Ga₈Rh₃Yb₃ [Immm] was studied in r2SCAN meta-GGA, where its mean Bader basin volume V_Bader of Yb equals 15.9 Å^3, its mean Bader basin volume V_Bader of Rh equals 19.6 Å^3 and its mean Bader basin volume V_Bader of Ga equals 17.8 Å^3.
Pb₂TlKCl₆ [R3] was studied in r2SCAN+rVV10, where its cell volume per atom equals 32 Å3/atom.